Computed values

NiCoRu (space group I4mm, no. 107) / PBE (remark: doubtful: it includes the strain energy of another functional's geometry) / formation enthalpy: 0.16 eV per atom
PbB$_{2}$SnO$_{6}$ (space group R-3, no. 148) / PBEsol / formation enthalpy: -2.02 eV per atom
FeLi$_{4}$F$_{7}$ (space group F-43m, no. 216) / PBE / formation enthalpy: -2.70 eV per atom
MgSc2HfO6 (space group P-3m1) / MACE-MPA-0 (machine-learned potential) (remark: doubtful: it relaxed to a cell whose proportions differ from the given one's by over 8%) / formation enthalpy: -3.31 eV per atom
AlYGe (space group Cmcm, no. 63) / SCAN (remark: doubtful: it includes the strain energy of another functional's geometry) / formation enthalpy: -0.74 eV per atom
Al$_{2}$PSb (space group P3m1, no. 156) / PET-OMAD-S (machine-learned potential) / formation enthalpy: -0.27 eV per atom
IrNaSi$_{3}$ (space group I4mm, no. 107) / LAK (remark: doubtful: it includes the strain energy of another functional's geometry) / formation enthalpy: -0.24 eV per atom
cubic LaH$_{2}$ / PBEsol / formation enthalpy: -0.68 eV per atom [experiment: formation enthalpy -210 kJ/mol]
Hf3Se4Te2 (space group P-3m1) / PBE (remark: doubtful: it includes the strain energy of another functional's geometry) / formation enthalpy: -1.20 eV per atom
Sc4InN5 (space group C2/m) / r²SCAN / formation enthalpy: -1.74 eV per atom
SnFeAgO$_{4}$ (space group Pmc2$_{1}$, no. 26) / PBE+U / formation enthalpy: -1.50 eV per atom
AgDyO2 (space group I41/amd) / r²SCAN / formation enthalpy: -2.28 eV per atom
Rh$_{3}$Ti (space group Pm-3m, no. 221) / PBEsol / formation enthalpy: -0.64 eV per atom
Bi$_{3}$SbTe$_{6}$ (space group R-3m, no. 166) / PET-OMat-S+D3(BJ) (machine-learned potential) / formation enthalpy: -0.20 eV per atom
TlAlPAs (space group Pmn21) / PBE / formation enthalpy: -0.17 eV per atom
In$_{5}$PAs$_{4}$ (space group I-4, no. 82) / r2SCAN+D3(BJ)-ATM / formation enthalpy: -0.37 eV per atom
SnCuAg$_{2}$ (space group P2$_{1}$/m, no. 11) / PBE / formation enthalpy: 0.03 eV per atom
SiO$_{2}$ (space group Pccn, no. 56) / PBEsol / formation enthalpy: -2.87 eV per atom [experiment: SiO2 (alpha quartz, P3121): formation enthalpy -910.94 kJ/mol]
Ti$_{2}$Ta$_{3}$C$_{3}$Si$_{2}$ (space group R3m, no. 160) / PBE (remark: doubtful: it includes the strain energy of another functional's geometry) / formation enthalpy: -0.62 eV per atom
SnZnO$_{2}$ (space group I4mm, no. 107) / SevenNet-0+D3(BJ) (machine-learned potential) / formation enthalpy: -1.29 eV per atom
MnFePtNi5 (space group Imma) / PBEsol / formation enthalpy: -0.13 eV per atom
MoNbN$_{2}$ (space group P-6m2, no. 187) / PET-OMAD-S (machine-learned potential) / formation enthalpy: -0.89 eV per atom
WTiSi$_{4}$ (space group Amm2, no. 38) / r²SCAN / formation enthalpy: -0.17 eV per atom
In$_{3}$Y$_{2}$BN$_{6}$ (space group Cm, no. 8) / PET-MAD-S 1.6 (machine-learned potential) / formation enthalpy: -0.57 eV per atom
PtCrAs (space group P-62m, no. 189) / AM05 (remark: doubtful: it includes the strain energy of another functional's geometry) / formation enthalpy: -0.08 eV per atom
AlInO$_{3}$ (space group R3c, no. 161) / PBE / formation enthalpy: -2.18 eV per atom
Li2CeAs2 (space group P-3m1) / r²SCAN (remark: doubtful: it includes the strain energy of another functional's geometry) / formation enthalpy: -1.17 eV per atom
Au$_{6}$KRbS$_{4}$ (space group Cm, no. 8) / PBE / formation enthalpy: -0.33 eV per atom
Mn$_{6}$Fe$_{3}$GeSi$_{2}$ (space group P-3m1, no. 164) / AM05 (remark: doubtful: it includes the strain energy of another functional's geometry) / formation enthalpy: -0.28 eV per atom
AgCu2Sn (space group P-6m2) / r²SCAN (remark: doubtful: it includes the strain energy of another functional's geometry) / formation enthalpy: 0.29 eV per atom
Co$_{3}$Ho$_{3}$As$_{5}$ (space group C2/m, no. 12) / PBE / formation enthalpy: -0.67 eV per atom
ZrTi3Si4 (space group Pmmm) / SevenNet-l3i5 (machine-learned potential) / formation enthalpy: -0.53 eV per atom